Simulation summary

[DFT-PBE] PbSb2O6 (P-31m) (remark: doubtful): formation energy from the elements = -1.44 eV per atom
[r2SCAN+rVV10] NbSn₂TiS₈ (P3m1) (remark: doubtful: it includes the strain energy of another functional's geometry): formation energy from the elements = -0.96 eV per atom
[DFT-PBE] rock-salt LaSb (Fm-3m) (remark: doubtful: it includes the strain energy of another functional's geometry): formation energy from the elements = -1.27 eV per atom; vs experiment: formation enthalpy = -70.8 kcal/mol (NaCl type)
[DFT-PBEsol] BiAsO4 (I41/a): formation energy from the elements = -1.33 eV per atom; vs experiment: BiAsO4 (phase not stated): formation enthalpy = -795.21 kJ/mol (298.15 K)
[DFT-PBE] PdPtGe₂ (Pmn2₁): formation energy from the elements = -0.44 eV per atom
[MACE-MPA-0 (machine-learned potential)] ordered Sn₀.₇₅Si₀.₂₅O₂ (C2): formation energy from the elements = -1.94 eV per atom
[DFT-PBEsol] CuAgClBr (P3m1): formation energy from the elements = -0.37 eV per atom
[DFT-PBEsol] Li2AgCd (F-43m): formation energy from the elements = -0.23 eV per atom
[PBE+D3(BJ)] Hf2TaS2Se4 (Cm), sheet, 1 layer: formation energy from the elements = -1.14 eV per atom
[LAK] Ta₂HfSrO₈ (Cm) (remark: doubtful: it includes the strain energy of another functional's geometry): formation energy from the elements = -3.40 eV per atom
[DFT (LDA)] ordered Mg₂Sn₀.₂₅Si₀.₅Ge₀.₂₅ (I4/mmm) (remark: doubtful: it includes the strain energy of another functional's geometry): formation energy from the elements = -0.20 eV per atom
[DFT-PBE] ordered In₀.₅Ga₁.₅O₃ (R3): formation energy from the elements = -1.71 eV per atom